Calculated properties

Within PET-OMat-S (machine-learned potential), Ag₂TlFeS₄ (space group I-4) is found to have a c44 of 21.38 GPa, a Voigt-Reuss-Hill Poisson ratio ν_VRH of 0.371, a longitudinal acoustic velocity (polycrystalline average) of 3.640 km s⁻¹, a transverse sound velocity vt of the polycrystalline aggregate of 1.647 km s⁻¹ and a Debye temperature ΘD from the average sound velocity of 192.6 K.
BeHg3S2Te2 (space group R3m) (on the lattice of BeCd3S2Te2) was studied in SG4, where its c44 equals 7.95 GPa, its Voigt-Reuss-Hill Poisson ratio ν_VRH equals 0.393, its longitudinal acoustic velocity (polycrystalline average) equals 3.149 km s⁻¹, its transverse sound velocity vt of the polycrystalline aggregate equals 1.322 km s⁻¹ and its Debye temperature ΘD from the average sound velocity equals 149.8 K.
Co2PtNiN (space group P4/mmm) (at 10 GPa) was studied in SevenNet-0 (machine-learned potential), where its c44 equals 72.84 GPa, its Voigt-Reuss-Hill Poisson ratio ν_VRH equals 0.358, its longitudinal acoustic velocity (polycrystalline average) equals 5.641 km s⁻¹, its transverse sound velocity vt of the polycrystalline aggregate equals 2.655 km s⁻¹ and its Debye temperature ΘD from the average sound velocity equals 410.1 K.
Within SevenNet-l3i5 (machine-learned potential), LaCoAs (space group I41md) is found to have a c44 of 11.51 GPa, a Voigt-Reuss-Hill Poisson ratio ν_VRH of 0.415, a longitudinal acoustic velocity (polycrystalline average) of 3.922 km s⁻¹, a transverse sound velocity vt of the polycrystalline aggregate of 1.492 km s⁻¹ and a Debye temperature ΘD from the average sound velocity of 183.6 K.
CdGa₂GeAs₄ (space group I-42m) was studied in PBEsol, where its c44 equals 45.15 GPa, its Voigt-Reuss-Hill Poisson ratio ν_VRH equals 0.275, its longitudinal acoustic velocity (polycrystalline average) equals 4.548 km s⁻¹, its transverse sound velocity vt of the polycrystalline aggregate equals 2.534 km s⁻¹ and its Debye temperature ΘD from the average sound velocity equals 291.3 K.
Within SevenNet-0 (machine-learned potential), FeCoAl (space group I4mm) (remark: doubtful: it relaxed to a cell whose proportions differ from the given one's by over 8%) is found to have a c44 of 91.73 GPa, a Voigt-Reuss-Hill Poisson ratio ν_VRH of 0.344, a longitudinal acoustic velocity (polycrystalline average) of 6.220 km s⁻¹, a transverse sound velocity vt of the polycrystalline aggregate of 3.033 km s⁻¹ and a Debye temperature ΘD from the average sound velocity of 445.4 K.
Pb₄Sn₂SeTe₅ (space group P3m1) was studied in MACE-MPA-0 (machine-learned potential), where its c44 equals 26.09 GPa, its Voigt-Reuss-Hill Poisson ratio ν_VRH equals 0.279, its longitudinal acoustic velocity (polycrystalline average) equals 2.894 km s⁻¹, its transverse sound velocity vt of the polycrystalline aggregate equals 1.603 km s⁻¹ and its Debye temperature ΘD from the average sound velocity equals 164.6 K.
Ru₂CoPt₄Cu (space group P4/mmm) was studied in PET-OMat-S (machine-learned potential), where its c44 equals 109.4 GPa, its Voigt-Reuss-Hill Poisson ratio ν_VRH equals 0.312, its longitudinal acoustic velocity (polycrystalline average) equals 4.692 km s⁻¹, its transverse sound velocity vt of the polycrystalline aggregate equals 2.454 km s⁻¹ and its Debye temperature ΘD from the average sound velocity equals 337.6 K.
Within r2SCAN, YAgCuIn (space group F-43m) is found to have a c44 of 38.41 GPa, a Voigt-Reuss-Hill Poisson ratio ν_VRH of 0.349, a longitudinal acoustic velocity (polycrystalline average) of 4.043 km s⁻¹, a transverse sound velocity vt of the polycrystalline aggregate of 1.946 km s⁻¹ and a Debye temperature ΘD from the average sound velocity of 241.7 K.
MgZn5Te6 (space group P3m1) was studied in SevenNet-0 (machine-learned potential), where its c44 equals 13.05 GPa, its Voigt-Reuss-Hill Poisson ratio ν_VRH equals 0.339, its longitudinal acoustic velocity (polycrystalline average) equals 3.483 km s⁻¹, its transverse sound velocity vt of the polycrystalline aggregate equals 1.718 km s⁻¹ and its Debye temperature ΘD from the average sound velocity equals 184.0 K.
Within SevenNet-0 (machine-learned potential), UPdGe (space group P-62m) is found to have a c44 of 28.46 GPa, a Voigt-Reuss-Hill Poisson ratio ν_VRH of 0.428, a longitudinal acoustic velocity (polycrystalline average) of 3.257 km s⁻¹, a transverse sound velocity vt of the polycrystalline aggregate of 1.158 km s⁻¹ and a Debye temperature ΘD from the average sound velocity of 145.2 K.
Within SevenNet-l3i5 (machine-learned potential), CaCo₅ (space group P6/mmm) is found to have a c44 of 44.03 GPa, a Voigt-Reuss-Hill Poisson ratio ν_VRH of 0.358, a longitudinal acoustic velocity (polycrystalline average) of 5.074 km s⁻¹, a transverse sound velocity vt of the polycrystalline aggregate of 2.385 km s⁻¹ and a Debye temperature ΘD from the average sound velocity of 331.6 K.
SrTlO₆Br (space group P312) was studied in PBEsol, where its c44 equals 32.14 GPa, its Voigt-Reuss-Hill Poisson ratio ν_VRH equals 0.326, its longitudinal acoustic velocity (polycrystalline average) equals 4.624 km s⁻¹, its transverse sound velocity vt of the polycrystalline aggregate equals 2.348 km s⁻¹ and its Debye temperature ΘD from the average sound velocity equals 320.9 K.
Within PET-OMat-S (machine-learned potential), ordered Zr₀.₅Hf₀.₅Ga₂ (space group P6/mmm) is found to have a c44 of 57.50 GPa, a Voigt-Reuss-Hill Poisson ratio ν_VRH of 0.328, a longitudinal acoustic velocity (polycrystalline average) of 4.334 km s⁻¹, a transverse sound velocity vt of the polycrystalline aggregate of 2.191 km s⁻¹ and a Debye temperature ΘD from the average sound velocity of 279.9 K.
Within PET-OMat-S (machine-learned potential), Ni6CuAgIn4 (space group I4/mmm) is found to have a c44 of 57.43 GPa, a Voigt-Reuss-Hill Poisson ratio ν_VRH of 0.413, a longitudinal acoustic velocity (polycrystalline average) of 4.106 km s⁻¹, a transverse sound velocity vt of the polycrystalline aggregate of 1.579 km s⁻¹ and a Debye temperature ΘD from the average sound velocity of 218.0 K.
GdPdSn (space group P-62m) (in the GdPdAl lattice) was studied in MACE-MPA-0 (machine-learned potential), where its c44 equals 59.95 GPa, its Voigt-Reuss-Hill Poisson ratio ν_VRH equals 0.348, its longitudinal acoustic velocity (polycrystalline average) equals 4.329 km s⁻¹, its transverse sound velocity vt of the polycrystalline aggregate equals 2.089 km s⁻¹ and its Debye temperature ΘD from the average sound velocity equals 254.5 K.